Computed values

rhombohedral AgBa₆Rh (R3̄) by r2SCAN meta-GGA => bulk modulus B0 12 GPa
Y2IrCuGa4 (Amm2) by r2SCAN meta-GGA => bulk modulus B0 107 GPa
monoclinic Bi₂La₄PTe (P2/m) by r²SCAN+rVV10 => bulk modulus B0 61 GPa
monoclinic Al₇Au₄Ca₃ (C2/m) by r2SCAN meta-GGA => bulk modulus B0 86 GPa